First-principles data

amorphous oxide of In and Ga in the atomic ratio 1:1, O atom (bonded to 1 In and 1 Ga; to 2 In and 1 Ga without the defect; 3.52 Å from the defect) at an O vacancy (charge 0; the missing O was bonded to 4 In; nearest metals In at 1.7 Å, In at 2.1 Å, In at 2.5 Å, In at 2.6 Å and Ga at 3.8 Å) by r²SCAN (remark: such values missed their lab check; a learned potential made the glass; includes a lasting rearrangement of the glass) -> quadrupole coupling C_Q of ¹⁷O -4.92 MHz, field-gradient asymmetry η 0.68
amorphous multicomponent oxide with In, Ga and Zn cations in a mole ratio of 4:1:1, O atom (bonded to 1 In, 1 Ga and 2 Zn at 1.88 to 2.22 Å), defect-free, quenched sample 4 by HSE06 on r2SCAN geometries (remark: such values missed their lab check; a learned potential made the glass) -> quadrupole coupling C_Q of ¹⁷O -3.46 MHz
amorphous InGaZnO<sub>4</sub>, O atom (of a hydroxyl; neighbours In at 2.10 Å (which has 5 O), Ga at 2.22 Å (5 O), In at 2.28 Å (7 O); H at 1.011 Å; 1.01 Å from the defect) at interstitial H (charge -1; as a hydroxyl; nearest metals In at 2.4 Å, Zn at 2.5 Å, Ga at 2.6 Å, Zn at 2.9 Å and In at 3.0 Å) by HSE06 on r2SCAN geometries (remark: such values missed their lab check; a learned potential made the glass; the structure isn't a minimum in HSE06; it may ionize in a larger cell; metals trap two of the electrons, and in HSE06 such forms are almost never as stable as charge +1; the sign means little, as η is near 1) -> quadrupole coupling C_Q of ¹⁷O 5.72 MHz, field-gradient asymmetry η 0.74
amorphous multicomponent oxide with In, Ga and Zn cations in a mole ratio of 1:3:2, O atom (bonded to 1 In, 1 Ga and 1 Zn; 3.24 Å from the defect) at an O vacancy holding one H (charge -1; as H on metal; the missing O was bonded to 1 In and 2 Ga; nearest metals Ga at 1.5 Å, Ga at 1.7 Å, In at 2.7 Å, Zn at 3.1 Å and In at 3.5 Å) by r²SCAN (remark: such values missed their lab check; a learned potential made the glass; metals trap two of the electrons, and in HSE06 such forms are almost never as stable as charge +1) -> quadrupole coupling C_Q of ¹⁷O 4.70 MHz, field-gradient asymmetry η 0.64
amorphous multicomponent oxide with In, Ga and Zn cations in a mole ratio of 3:1:2, O atom (bonded to 1 In and 2 Zn; to 1 In and 4 Zn without the defect; 2.96 Å from the defect) at an O vacancy (charge +2; the missing O was bonded to 2 In, 1 Ga and 1 Zn; nearest metals In at 2.1 Å, In at 2.3 Å, Ga at 2.4 Å, Zn at 2.9 Å and Ga at 3.3 Å) by r²SCAN (remark: such values missed their lab check; a learned potential made the glass; includes a lasting rearrangement of the glass) -> quadrupole coupling C_Q of ¹⁷O 2.87 MHz, field-gradient asymmetry η 0.67
amorphous oxide of Ga and Zn in the atomic ratio 5:1, O atom (bonded to 3 Ga and 1 Zn; 3.79 Å from the defect) at interstitial H (charge +1; as a hydroxyl; nearest metals Ga at 2.4 Å, Ga at 2.6 Å, Ga at 2.6 Å, Ga at 2.8 Å and Ga at 3.4 Å) by r²SCAN (remark: such values missed their lab check; a learned potential made the glass; includes a lasting rearrangement of the glass) -> quadrupole coupling C_Q of ¹⁷O -3.98 MHz, field-gradient asymmetry η 0.89
amorphous In-Ga oxide (In:Ga = 1:5), O atom (bonded to 4 Ga; 3.84 Å from the defect) at interstitial H (charge +1; as a hydroxyl; nearest metals Ga at 2.4 Å, Ga at 2.5 Å, In at 2.7 Å, Ga at 2.8 Å and Ga at 3.0 Å) by r²SCAN (remark: such values missed their lab check; a learned potential made the glass) -> quadrupole coupling C_Q of ¹⁷O 3.11 MHz, field-gradient asymmetry η 0.83
amorphous multicomponent oxide with In, Ga and Zn cations in a mole ratio of 4:2:3, O atom (bonded to 2 In and 2 Ga at 1.90 to 2.34 Å), defect-free, quenched sample 4 by r²SCAN (remark: such values missed their lab check; a learned potential made the glass) -> quadrupole coupling C_Q of ¹⁷O 3.46 MHz, field-gradient asymmetry η 0.34
amorphous In-Ga-Zn oxide (In:Ga:Zn = 1:3:6), O atom (bonded to 1 In and 2 Zn at 1.92 to 2.08 Å), defect-free, quenched sample 2 by HSE06 on r2SCAN geometries (remark: such values missed their lab check; a learned potential made the glass) -> quadrupole coupling C_Q of ¹⁷O 5.51 MHz
amorphous multicomponent oxide with In, Ga and Zn cations in a mole ratio of 1:1:2, O atom (bonded to 4 Zn at 1.94 to 2.06 Å), defect-free, quenched sample 5 by HSE06 on r2SCAN geometries (remark: such values missed their lab check; a learned potential made the glass) -> quadrupole coupling C_Q of ¹⁷O 2.94 MHz
amorphous multicomponent oxide with In, Ga and Zn cations in a mole ratio of 2:1:1, O atom (bonded to 4 In at 2.08 to 2.60 Å), defect-free, quenched sample 7 by HSE06 on r2SCAN geometries (remark: such values missed their lab check; a learned potential made the glass) -> quadrupole coupling C_Q of ¹⁷O 3.87 MHz